{"formula": "CsNi(SeO₄)₂", "sg": "R3̄", "xc": "r2SCAN+U", "CBM effective mass [m₀]": 8.50}
{"formula": "ZnInMoF6", "sg": "P312", "xc": "r2SCAN+U", "CBM effective mass [m₀]": 0.99}
{"formula": "C12H8CoN2O6", "sg": "C2/c", "xc": "r2SCAN+rVV10", "CBM effective mass [m₀]": 6.80}
{"formula": "Ni2CrTi3(PO4)6", "sg": "R3", "xc": "r2SCAN+U", "CBM effective mass [m₀]": 33.00}
{"formula": "GaIrCl₆", "sg": "C2", "xc": "r2SCAN+rVV10", "CBM effective mass [m₀]": 3.40}
{"formula": "Na₂Tl₃I₃Br₂", "sg": "I4/mmm", "xc": "r2SCAN+rVV10", "CBM effective mass [m₀]": 0.44}
{"formula": "PuSe₂IBr", "sg": "P1̄", "xc": "r2SCAN+rVV10", "CBM effective mass [m₀]": 42.00}
{"formula": "CeCrTiO₆", "sg": "P4₂nm", "xc": "r2SCAN+U", "CBM effective mass [m₀]": 5.50}
{"formula": "K₄IO₅", "sg": "I4", "xc": "DFT (r2SCAN)", "CBM effective mass [m₀]": 4.10}
{"formula": "BaH₂Cl₄", "sg": "Fddd", "xc": "r2SCAN+rVV10", "CBM effective mass [m₀]": 0.83}
{"formula": "Cu₂O(SO₄)", "sg": "Pnnm", "xc": "DFT (r2SCAN)", "CBM effective mass [m₀]": 5.40}
{"formula": "RbPt₃AlO₈", "sg": "Cm", "xc": "DFT (r2SCAN)", "CBM effective mass [m₀]": 4.30}
{"formula": "Rb₃BiCd₂O₆", "sg": "C2/m", "xc": "DFT (r2SCAN)", "CBM effective mass [m₀]": 0.40}
{"formula": "C₁₆H₂₃NO₈", "sg": "P1", "xc": "r2SCAN+rVV10", "CBM effective mass [m₀]": 20.00}
{"formula": "Li2AgTcCl8", "sg": "C2/m", "xc": "DFT (r2SCAN)", "CBM effective mass [m₀]": 1.50}
{"formula": "NiCo₂O₄", "sg": "Imma", "xc": "r2SCAN+U", "CBM effective mass [m₀]": 2.50}